HSE06 predicts that CaScTaAu2 (I-4m2) has a calculated energy gap of 0.00 eV.